Calculated properties

Sr3CoNbO7 (I4_1cd, #110) by r2SCAN+U → mean Bader charge (Sr) 1.61 e, mean Bader charge (Co) 1.67 e, mean Bader charge (Nb) 2.85 e, mean Bader charge (O) -1.33 e